Task: estimate the r²SCAN result for NiSnIn (space group Imma).
Answer: atomic volume 19.8 Å³/atom